Computed values

According to r²SCAN ΔSCF, an O atom (neighbours Zn at 1.90 Å (which has 4 O), In at 2.14 Å (5 O), In at 2.17 Å (6 O), In at 2.48 Å (7 O); 3.91 Å from the defect) at an O vacancy holding one H (charge -1; as H on metal; the missing O was bonded to 3 In; nearest metals In at 1.9 Å, In at 2.0 Å, In at 3.4 Å, In at 3.5 Å and Zn at 3.5 Å) in non-crystalline In-Zn oxide of metal composition In:Zn = 5:1 (remark: not checked against measurements; a learned potential made the glass; it may ionize in a larger cell; metals trap two of the electrons, and in HSE06 such forms are almost never as stable as charge +1; without the cell's charged background, about 0.2 eV higher per unit of positive charge) has an O 1s core-level binding energy shift relative to the O average in the defect-free film of -0.83 eV.
At the PW6B95-D3(BJ)//ωB97X-D3(BJ) level, the gas-phase protolysis TaH3Cp2 + HCOOH → TaH3(HCOO)Cp + CpH (remark: the same calculation in ωB97M-V missed its lab check on activation energies; part of the path wasn't followed, so the barrier may be higher) shows an enthalpy barrier at 298 K with respect to the free reactants on the singlet potential energy surface of 154.8 kJ mol⁻¹.
According to r²SCAN on HSE06 geometries, O on N's site next to O on N's site in wurtzite AlN [P63mc] (charge -1, spin 1/2, about C1 symmetry, nucleus: O with 3 Al at 1.80 to 1.91 Å, part of the defect, 1.91 Å from the atom with the most spin) (remark: this charge is never the stable one; in a test radical the isotropic part was over 25% off the all-electron value) has a ¹⁷O Fermi contact term of -7.59 MHz and an electron–nuclear dipolar coupling constant T for ¹⁷O (A∥ = A_iso + 2T) of -5.23 MHz.
According to ωB97M-V/C-PCM//B3LYP-D4, HF2⁻ attack cleaving the Si–O bond of Si(CH3)2–O in the cyclic cluster Si(CH3)2O(SiH2O)3 modelling a low-k organosilicate, in aqueous solution (plus 3 explicit H2O, etchant conc. 1 M, proceeding associatively) (remark: this method missed its lab check; the change with temperature is unreliable) has a log10(k_Eyring/s⁻¹) per bond at 80 °C with 1 mol/L etchant of -0.5.
At the DFT-r2SCAN level, an O atom (bonded to 4 Zn; 3.15 Å from the defect) at an O vacancy (charge 0; the missing O was bonded to 1 In and 3 Zn; nearest metals Zn at 1.7 Å, In at 2.4 Å, Zn at 2.4 Å, Zn at 2.7 Å and Zn at 3.0 Å) in non-crystalline In-Zn oxide of metal composition In:Zn = 1:2 (remark: not checked against measurements; a learned potential made the glass; with the core hole its sign may differ) shows a ΔEB(O 1s, initial state) with respect to the pristine-film O average of 0.28 eV and an O 1s binding energy shift in the initial-state approximation, relative to the same atom without the defect of 0.07 eV.
According to DFT-PBEsol, W on an Al site at the Σ5 (310)[001] symmetric tilt grain boundary of θ-phase CuAl2 (Γ = 1/0.91 atoms/nm²) (remark: not checked against measurements) has a Rice-Wang ΔW_sep per solute, most favorable free-surface site on either side of the fracture (< 0 embrittling) of 0.17 eV.
According to r²SCAN on HSE06 geometries, a carbon substitutional on oxygen neighboring a sulfur substitutional on oxygen in baddeleyite-type hafnium dioxide (charge +1, spin 1/2, on the O site with 3 Hf at a mean 2.08 Å and the O site with 3 Hf at a mean 2.08 Å, about C1 symmetry, nucleus: O with 3 Hf at 2.04 to 2.27 Å, 2.71 Å from the atom with the most spin) has a CQ(¹⁷O) of 0.79 MHz and a net spin within the atom's Voronoi cell of 0.036 electrons.
According to optB86b-vdW on r²SCAN geometries, vacancy-mediated lanthanum diffusion in RuTi [Pm-3m, no. 221] (Ti-site substitutional–vacancy pair, vacancy also on the Ti site) (remark: not checked against measurements; an upper bound; activation energies built on it missed their lab check) has a migration barrier in all three dimensions of 2.75 eV and a highest saddle-point energy for solute jumps, relative to the most stable solute–vacancy pair of 0.74 eV.
According to DFT-r2SCAN, an O atom (bonded to 1 Ga and 2 Zn; 3.50 Å from the defect) at interstitial H (charge -1; as H on metal; nearest metals Ga at 1.6 Å, Ga at 2.4 Å, Zn at 3.0 Å, Zn at 3.2 Å and Zn at 3.3 Å) in non-crystalline Ga-Zn oxide of metal composition Ga:Zn = 1:2 (remark: not checked against measurements; a learned potential made the glass; usually not the lowest form at this charge; includes a lasting rearrangement of the glass; without the cell's charged background, about 0.2 eV higher per unit of positive charge; with the core hole its sign may differ) has a ΔEB(O 1s, initial state) with respect to the pristine-film O average of -0.38 eV and an O 1s binding energy shift in the initial-state approximation, relative to the same atom without the defect of 0.06 eV.
According to binary-encounter-Bethe (BEB) theory on G0W0 levels//ωB97X-D3(BJ), gaseous Ru(NH2) (name: amidoruthenium) (remark: not checked against measurements) has a total cross section for ionization by electron impact at 8 eV of 0.287 Å², a total cross section for ionization by electron impact at 10 eV of 1.39 Å², a total cross section for ionization by electron impact at 12 eV of 2.65 Å², a total cross section for ionization by electron impact at 15 eV of 4.39 Å², a total cross section for ionization by electron impact at 20 eV of 6.74 Å² and a total cross section for ionization by electron impact at 30 eV of 9.45 Å².
At the PBEsol on HSE06 geometries level, a carbon substitutional on silicon neighboring a zirconium substitutional on silicon in α-quartz silicon dioxide (charge -1, spin 1/2, about C1 symmetry, nucleus: Si with 4 O at 1.61 to 1.63 Å, 2.57 Å from the atom with the most spin) (remark: a lower, rearranged state exists) shows a net spin within the atom's Voronoi cell of 0.003 electrons.
At the PBEsol on r²SCAN geometries level, Sb at an Ru site in a-Ru80P20 (avg. over sites) (remark: not checked against measurements; a learned potential made the glass) shows a substitutional defect formation energy (bulk Sb and bulk Ru reservoirs) of 0.17 eV.
According to r²SCAN-D4/SMD//B3LYP-D4, the aqueous cleavage of the Cd-Se bond of Cd(OH)(H2O)2-SeH (a cluster model of CdSe) by water (3 further explicit waters, in pure water, hydrolysis) (remark: this method missed its lab check; the metal has fewer neighbors than in many solids, so may react far more easily than its film; the metal may hold too few waters; ωB97M-V's barriers on metals are below measured ones) has a maximum Gibbs energy rise from the reactants or any minimum to a later transition state at 25 °C of 56.5 kJ mol⁻¹ and a common logarithm of the transition-state theory (TST) rate per bond per second in pure water at 25 °C of 2.9.
According to r²SCAN on HSE06 geometries, a lanthanum substitutional on zirconium neighboring an oxygen vacancy defect in monoclinic zirconium oxide [P21/c, no. 14] (charge -2, spin 1/2, on the O site with 3 Zr at a mean 2.09 Å, about C1 symmetry, nucleus: Zr with 6 O at 2.16 to 2.46 Å, with the most spin) (remark: hardly checked against measurements for such a metal; much of the isotropic part may be the PAW potential's error; the isotropic part is numerically unsure by about 3 MHz; the orbital term is left out, and may be large; the isotropic part lacks core polarization; in a test radical the isotropic part was over 25% off the all-electron value) has an isotropic ⁹¹Zr HFCC of -49.4 MHz.
At the r²SCAN+rVV10 level, the reaction O-TiCl3* + H2O → O-TiCl2(OH)* + HCl (co-reactant's ligand exchange; following O-H* + TiCl4 → O-TiCl3* + HCl; the grafted Ti is bonded to two O and one OH of the surface) on a-Ta2O5 at a surface coverage of 4.7 OH/nm² (calculated in a cell of 1.27 square nanometers) (remark: one patch of a glass that a learned potential made) shows a ZPE(TS) − ZPE(adsorbed reactants) of -0.03 eV, a ΔZPE (separated reactants → transition state) of 0.08 eV, a ZPE(adsorbed pre-reaction complex) − ZPE(separated reactants) of 0.11 eV and a zero-point energy correction to the reaction energy (separated reactants to separated products) of -0.06 eV.
According to r²SCAN+rVV10, the reaction SiH3* + H* → SiH4(g) (recombinative desorption) at an adatom and the nearest rest atom (N-SiH3 and In-H) on otherwise H-terminated InN(0001)-(2×2) with N adatoms (cell cross-section 1.30 nm² parallel to the surface) (remark: a structure isn't fully relaxed; the reference surface relaxed to a lower form) has a zero-point correction to ΔE_rxn, to the separated products of -0.03 eV.
At the TASK level, an O vacancy with added NH near the interface of amorphous Al2O3 on amorphous In3GaZn2O8 (0.4 Å into the amorphous In3GaZn2O8 from interface 1) (remark: one site in one model; the glass itself may hold the carrier; the passivant doesn't stay bonded at the defect; includes a wider rearrangement of the stack; an unsure charge correction; the same calculation in HSE06 missed its lab check) shows a +6/+3 CTL referenced to the VBM of amorphous In3GaZn2O8 of 0.20 eV.
According to RPBE//r²SCAN+rVV10, the reaction 1/2 F2(g) → F(surface) on initially bare HfN(100), after adsorbing 1.2 F per nm² (0.81 nm² cell) (remark: not checked against measurements) has an average reaction energy from zero to this coverage of -5.01 eV.
According to transition-state theory on r²SCAN+rVV10, a Zr adatom on W(110) (remark: this method missed its lab check on barriers) has an adatom hop rate per path along the easy diffusion direction at 25 °C of 39000 s⁻¹, an adatom hop rate per path along the easy diffusion direction at 100 °C of 1.4e+06 s⁻¹, an adatom hop rate per path along the easy diffusion direction at 250 °C of 7.8e+07 s⁻¹ and an adatom hop rate per path along the easy diffusion direction at 400 °C of 7.3e+08 s⁻¹.
According to rev-vdW-DF2, the band of the C-H stretch of CH bonded to three C (16 modes per cell) on diamond(100)-(2×1), with one H on each dimer atom (1.0 nm² cell) has a harmonic freq. (intensity-weighted avg.) of 2936 cm⁻¹.
According to harmonic transition-state theory on RPBE//rev-vdW-DF2, the reaction Rh(EtCp)(chd)* → Rh(chd)* + (EtCp)* on Rh(111) precovered with 7.6 CO per nm² (1.57 nm² cell, chd: 1,3-cyclohexadiene) (remark: a lower path may have been missed; DFT didn't follow the whole path; may be too fast, as any rise to the separated fragments isn't counted; the reactant is unbound in this method, so this means little) has a log10 of the forward rate constant in s⁻¹ at 200 °C of 5.5, a log10 of the forward rate constant in s⁻¹ at 300 °C of 6.6 and a log10 of the forward rate constant in s⁻¹ at 400 °C of 7.4.
According to r²SCAN+rVV10, a lone hafnium adatom on monolayer WSe2 (remark: this method missed its lab check on barriers; the adatom is metastable, as it's lower once it enters or rearranges the surface) has an Ed (hopping, easiest direction) of 0.609 eV.
At the HSE06 + one-dimensional multiphonon theory level, a vanadium substitutional on silicon neighboring a carbon vacancy defect in 4H-carborundum (hexagonal (h) C site and quasicubic (k) Si site, spin moment 1 μB (q = +2) and 2 μB (q = +1), metastable at q = +1) (remark: such values missed their lab check badly, and real capture can be far faster) shows a σp(T = 300 K) for direct multiphonon capture of a hole at a defect of charge +1 of 8.9e-18 cm², a σp(T = 150 K) for direct multiphonon capture of a hole at a defect of charge +1 of 1.6e-18 cm², a σp(T = 450 K) for direct multiphonon capture of a hole at a defect of charge +1 of 1.9e-17 cm², a direct multiphonon rate coefficient for hole capture at room temperature into the defect with initial charge q = +1 of 8.2e-11 cm³/s and an Ea of the hole-capture cross-section σp(T) around 300 K (initial charge state q = +1) of 0.05 eV.
According to B3LYP-D4/C-PCM, the aqueous cleavage of the Al-N bond of Al(OH)2(H2O)-NHAl(OH)2(H2O) (a cluster model of AlN) by HF2⁻ with NH4⁺ (3 further explicit waters, etchant at 1 mol/L, its parts already together, a path on which the metal first binds the new group) (remark: this method missed its lab check; the metal has fewer neighbors than in many solids, so may react far more easily than its film; the metal may hold too few waters; ωB97M-V's barriers on metals are below measured ones; forms with a further bridge, which can be much lower, were left out) has a free energy rise between the two structures that determine the ωB97M-V barrier (25 °C) of 52.3 kJ mol⁻¹.